Computed values

Task: estimate the transition-state theory on optB88-vdW//r²SCAN+rVV10 result for the reaction O-H* + Hf(MeCp)2Me(OMe) → O-Hf(MeCp)2(OMe)* + CH4 (Hf(MeCp)2Me(OMe) = methoxo(methyl)bis(methylcyclopentadienyl)hafnium) at a full inhibitor layer of acetic acid (bound by AcOH + OH* → C2H3O2* + H2O; 3.4 per nm²), less one molecule per cell, on a-SiO₂ with a surface OH coverage of 4.1 per nm² (surface cell area 1.45 nm², p = 10 Pa) (remark: not checked against measurements; one patch of a glass that a learned potential made; the slab has a lower form; with estimated vibrations).
Answer: Arrhenius activation energy of the reaction from the adsorbed state (250 °C) 0.94 eV, log10 of the rate constant of the reaction from the adsorbed state in s⁻¹ (250 °C) 3.9, log10 of the reverse rate constant in s⁻¹ (250 °C) -7.3, log10 of the rate constant of desorption of the gaseous product in s⁻¹ (250 °C) 12.9 and log10 of the reaction probability per collision (250 °C) -3.1

Q: What does transition-state theory on optB88-vdW//r²SCAN+rVV10 give for the reaction RuO4 → RuO3* + O* at a full inhibitor layer of isopropanol (bound by iPrOH → C3H7O* + ½ H2; 5.0 per nm²) on clean TiN(100) (surface cell area 1.78 nm², p = 10 Pa) (remark: not checked against measurements; from a constrained structure, not a true saddle; its electronic state is in doubt; other bonds change too; with estimated vibrations)?
A: The Arrhenius activation energy of the reaction from the adsorbed state (250 °C) is 0.75 eV, the log10 of the rate constant of the reaction from the adsorbed state in s⁻¹ (250 °C) is 6.0, the log10 of the reverse rate constant in s⁻¹ (250 °C) is 11.4 and the log10 of the forward rate per site in s⁻¹, ignoring the reverse reaction (250 °C) is 4.2.

Task: estimate the transition-state theory on r²SCAN+rVV10 result for the reaction O-H* + MoO2Cl2 → O-MoO2Cl* + HCl at a full inhibitor layer of 1,3-diisopropylimidazol-2-ylidene (bound by IiPr → IiPr*; 0.9 per nm²) on a-Al₂O₃ with a surface OH coverage of 7.2 per nm² (surface cell area 1.11 nm², p = 10 Pa) (remark: not checked against measurements; one patch of a glass that a learned potential made; the slab has a lower form; with estimated vibrations).
Answer: Arrhenius activation energy of the reaction from the adsorbed state (400 °C) 0.75 eV, log10 of the prefactor of the reaction from the adsorbed state in s⁻¹ (400 °C) 13.2, log10 of the rate constant of the reaction from the adsorbed state in s⁻¹ (400 °C) 7.6, log10 of the reverse rate constant in s⁻¹ (400 °C) 7.6, Arrhenius activation energy of desorption of the gaseous product (400 °C) 0.70 eV and log10 of the prefactor of desorption of the gaseous product in s⁻¹ (400 °C) 15.2

Q: What does transition-state theory on rev-vdW-DF2//r²SCAN+rVV10 give for the reaction MoCl4* + H2 → MoHCl3* + HCl on β-Si3N4(0001) with 6.0 OH and 6.0 NH per nm², carrying the product of O-H* + MoCl5 → O-MoCl4* + HCl (surface cell area 1.50 nm², p = 10 Pa) (remark: not checked against measurements; the precursor's own reaction is doubtful; the slab has a lower form)?
A: The Arrhenius activation energy of the reaction from the adsorbed state (250 °C) is 0.99 eV, the log10 of the rate constant of the reaction from the adsorbed state in s⁻¹ (250 °C) is -1.0, the log10 of the reverse rate constant in s⁻¹ (250 °C) is 8.9, the Arrhenius activation energy of desorption of the gaseous product (250 °C) is 0.24 eV, the log10 of the rate constant of desorption of the gaseous product in s⁻¹ (250 °C) is 12.7 and the log10 of the reaction probability per collision (250 °C) is -13.1.

Task: estimate the transition-state theory on r²SCAN+rVV10 result for the reaction O-H* + Ru(tmm)(CO)3 → O-Ru(CO)3(tmm·H)* (Ru(tmm)(CO)3 = tricarbonyl(trimethylenemethane)ruthenium) at a full inhibitor layer of (dimethylamino)trimethylsilane (bound by SiMe3(NMe2) + H* → SiC3H9* + C2H7N; 3.4 per nm²), less one molecule per cell, on a-TiO₂ with a surface OH coverage of 4.1 per nm² (surface cell area 1.46 nm², p = 10 Pa) (remark: not checked against measurements; one patch of a glass that a learned potential made; with estimated vibrations).
Answer: Arrhenius activation energy of the reaction from the adsorbed state (250 °C) 0.59 eV, log10 of the prefactor of the reaction from the adsorbed state in s⁻¹ (250 °C) 11.3, log10 of the rate constant of the reaction from the adsorbed state in s⁻¹ (250 °C) 5.7, log10 of the reverse rate constant in s⁻¹ (250 °C) 3.7 and log10 of the forward rate per site in s⁻¹, ignoring the reverse reaction (250 °C) -3.0

Task: estimate the transition-state theory on rev-vdW-DF2//r²SCAN+rVV10 result for the reaction aniline → NHPh* + H* (by N-H scission) on adsorbate-free amorphous HfO₂ (surface cell area 1.19 nm², p = 10 Pa) (remark: this method missed its lab check on sticking probabilities; one patch of a glass that a learned potential made).
Answer: Arrhenius activation energy of the reaction from the adsorbed state (250 °C) 0.37 eV, log10 of the rate constant of the reaction from the adsorbed state in s⁻¹ (250 °C) 9.5, log10 of the reverse rate constant in s⁻¹ (250 °C) 9.8 and log10 of the forward rate per site in s⁻¹, ignoring the reverse reaction (250 °C) 4.4

Q: What does transition-state theory on rev-vdW-DF2//r²SCAN+rVV10 give for the reaction Ru(EtCp)2 → C14H17Ru* + H* (by C-H scission; Ru(EtCp)2 = bis(ethylcyclopentadienyl)ruthenium) at a full inhibitor layer of butylphosphonic acid (bound by BuPO3H2 → PC4H10O3* + ½ H2; 5.7 per nm²), less one molecule per cell, on bare Ru(0001) (1.57 nm² cell, gas at 10 Pa) (remark: not checked against measurements; the reference layer relaxed to a lower form; with estimated vibrations)?
A: The Arrhenius activation energy of the reaction from the adsorbed state (250 °C) is 1.98 eV, the log10 of the rate constant of the reaction from the adsorbed state in s⁻¹ (250 °C) is -6.2 and the log10 of the reaction probability per collision (250 °C) is -19.1.

Task: estimate the transition-state theory on r²SCAN+rVV10 result for the reaction Mo(C6H6)2 → C12H11Mo* + H* (by C-H scission) at a full inhibitor layer of acetylacetone (enol) (bound by Hacac → C5H7O2* + ½ H2; 3.3 per nm²), less one molecule per cell, on bare molybdenum(110) (surface cell area 1.54 nm², p = 10 Pa) (remark: not checked against measurements; a spectator ligand has slipped on or left its metal; a structure isn't fully relaxed; from a constrained structure, not a true saddle; with estimated vibrations).
Answer: Arrhenius activation energy of the reaction from the adsorbed state (250 °C) 2.07 eV, log10 of the prefactor of the reaction from the adsorbed state in s⁻¹ (250 °C) 11.8, log10 of the rate constant of the reaction from the adsorbed state in s⁻¹ (250 °C) -8.2, log10 of the reverse rate constant in s⁻¹ (250 °C) -1.5 and log10 of the reaction probability per collision (250 °C) -17.9

Q: What does transition-state theory on optB88-vdW//r²SCAN+rVV10 give for the reaction [C4H10O3P]H* + Mo(NtBu)2(NMe2)2 → [C4H10O3P]Mo(NtBu)2(NMe2)* + HNMe2 (Mo(NtBu)2(NMe2)2 = bis(tert-butylimido)bis(dimethylamido)molybdenum) at a full inhibitor layer of butylphosphonic acid (bound by BuPO3H2 → PC4H10O3* + ½ H2; 5.4 per nm²), less one molecule per cell, on bare tungsten(110) (surface cell area 1.48 nm², p = 10 Pa) (remark: not checked against measurements; from a constrained structure, not a true saddle; other bonds change too; the reference layer relaxed to a lower form; the top may be a constrained point on the way into the layer; with estimated vibrations)?
A: The Arrhenius activation energy of the reaction from the adsorbed state (250 °C) is 0.64 eV, the log10 of the rate constant of the reaction from the adsorbed state in s⁻¹ (250 °C) is 3.1 and the log10 of the reaction probability per collision (250 °C) is -8.7.

Task: estimate the transition-state theory on optB88-vdW//r²SCAN+rVV10 result for the reaction [C2H3O2]* + HfI4 → I* + [C2H3O2]HfI3* at a full inhibitor layer of acetic acid (bound by AcOH → C2H3O2* + ½ H2; 6.7 per nm²) on bare copper(111) (surface cell area 1.48 nm², p = 10 Pa) (remark: not checked against measurements; the top may be a constrained point on the way into the layer; with estimated vibrations).
Answer: Arrhenius activation energy of the reaction from the adsorbed state (250 °C) 0.36 eV, log10 of the rate constant of the reaction from the adsorbed state in s⁻¹ (250 °C) 10.3 and log10 of the forward rate per site in s⁻¹, ignoring the reverse reaction (250 °C) 0.9